DFT-PBEsol run on BaPtGaSn2 intermetallic (space group I4mm) (remark: without LO-TO splitting) finished: top optical phonon = 198 cm⁻¹
SevenNet-0 (machine-learned potential) run on VAl intermetallic (space group P21/m) finished: volume = 14.3 Å³ per atom